First-principles data

CoSi2 (space group P4/mmm) | DFT-r2SCAN | density of states within about 0.2 eV of the Fermi level 0.415 states/eV per atom | mean Fermi velocity 3.739 10⁵ m/s | spin polarisation near the Fermi level -62.24 % | largest spin moment on one atom 0.518 μB
CrB-type YGe | DFT-HSE06 | density of states within about 0.2 eV of the Fermi level 0.390 states/eV per atom | mean Fermi velocity 5.779 10⁵ m/s
RuB (space group I4_1md) | BEEF-vdW | density of states within about 0.2 eV of the Fermi level 0.671 states/eV per atom | mean Fermi velocity 3.011 10⁵ m/s | Drude plasma energy (mean over directions) 4.473 eV | Drude plasma energy (in the basal plane) 4.891 eV | Drude plasma energy (along c) 3.491 eV | resistivity times mean free path, ρλ (mean over directions) 10.10 10⁻¹⁶ Ω m²
Ti2WNbRu4 (space group P4/mmm) | DFT-r2SCAN | density of states within about 0.2 eV of the Fermi level 1.308 states/eV per atom
LaCo3Pd2 (space group Cmmm) | HISS | density of states within about 0.2 eV of the Fermi level 0.284 states/eV per atom | spin polarisation near the Fermi level -6.05 % | largest spin moment on one atom 2.282 μB
rhombohedral Sb (space group R-3m), (11-20) plane strained biaxially by -0.5% | DFT-r2SCAN (remark: doubtful: the k-mesh, or the interpolation on it, may be too coarse) | density of states within about 0.2 eV of the Fermi level 0.052 states/eV per atom
MgCd2Te3 (space group P-3m1) | LAK | density of states within about 0.2 eV of the Fermi level 0.268 states/eV per atom
GaSiSb (space group P-3m1), using the GaGeSb cell parameters | r2SCAN+SOC | density of states within about 0.2 eV of the Fermi level 0.035 states/eV per atom
LiAl2 (space group Fm-3m) | HSE12+SOC | density of states within about 0.2 eV of the Fermi level 0.296 states/eV per atom | mean Fermi velocity 13.72 10⁵ m/s
W2Ru3Al (space group P4/mmm) | DFT-PBEsol | density of states within about 0.2 eV of the Fermi level 0.813 states/eV per atom | Drude plasma energy (mean over directions) 6.434 eV | Drude plasma energy (in the basal plane) 7.166 eV | Drude plasma energy (along c) 4.635 eV | resistivity times mean free path, ρλ (mean over directions) 6.797 10⁻¹⁶ Ω m² | resistivity times mean free path, ρλ (in the basal plane) 5.517 10⁻¹⁶ Ω m²
rutile VO2, P = 10 GPa | r2SCAN+SOC | density of states within about 0.2 eV of the Fermi level 0.423 states/eV per atom | largest spin moment on one atom 1.097 μB | largest orbital moment on one atom, in size 0.020 μB
Cu3Au-type Ni3In, ε_[110] = -1%, uniaxial | DFT (LDA) | density of states within about 0.2 eV of the Fermi level 1.194 states/eV per atom | mean Fermi velocity 2.119 10⁵ m/s | spin polarisation near the Fermi level -34.80 % | largest spin moment on one atom 0.201 μB
Co4Ni (space group Immm) | DFT (LDA) | density of states within about 0.2 eV of the Fermi level 1.173 states/eV per atom | spin polarisation near the Fermi level -71.53 % | largest spin moment on one atom 1.608 μB
Fe3PdP (space group Pm-3m) | MS-PBEl | density of states within about 0.2 eV of the Fermi level 1.120 states/eV per atom | spin polarisation near the Fermi level -72.41 % | largest spin moment on one atom 2.630 μB
TiAuZn4 (space group P6/mmm), on the lattice of ZrAuZn4 | DFT-PBEsol | density of states within about 0.2 eV of the Fermi level 0.528 states/eV per atom | Drude plasma energy (mean over directions) 4.693 eV | Drude plasma energy (in the basal plane) 4.191 eV | Drude plasma energy (along c) 5.563 eV | resistivity times mean free path, ρλ (mean over directions) 11.77 10⁻¹⁶ Ω m² | resistivity times mean free path, ρλ (in the basal plane) 13.79 10⁻¹⁶ Ω m²
YRu2Zn2C (space group P4/mmm) | BLYP | density of states within about 0.2 eV of the Fermi level 0.477 states/eV per atom
LiO8 (space group P-1) | BEEF-vdW | density of states within about 0.2 eV of the Fermi level 0.289 states/eV per atom
LaTiIr2Ga (space group I-4m2) | DFT (LDA) | density of states within about 0.2 eV of the Fermi level 0.855 states/eV per atom
BaCu3O4 (space group Cmmm) | DFT-PBEsol | density of states within about 0.2 eV of the Fermi level 0.332 states/eV per atom | spin polarisation near the Fermi level 2.13 % | largest spin moment on one atom 0.205 μB
V2Sn (space group I4/mmm), biaxially strained by +2% in the (100) plane, cell otherwise fixed | WC | density of states within about 0.2 eV of the Fermi level 0.700 states/eV per atom | mean Fermi velocity 3.146 10⁵ m/s
Hf2ZrSe2Te4 (space group P3m1), ε_[11-20] = -1.6%, uniaxial | r2SCAN+D3(BJ) | density of states within about 0.2 eV of the Fermi level 0.164 states/eV per atom | energy relative to the unstrained cell 2.113 meV/atom | uniaxial stress, positive in tension -1.336 GPa
RbNaTl2Si2 (space group P4mm) | BEEF-vdW (remark: doubtful) | density of states within about 0.2 eV of the Fermi level 0.319 states/eV per atom
TiRhCuSi2 (space group I-4m2) | BEEF-vdW | density of states within about 0.2 eV of the Fermi level 0.473 states/eV per atom
GeSbSe3 (space group R3m) | DFT (LDA) | density of states within about 0.2 eV of the Fermi level 0.534 states/eV per atom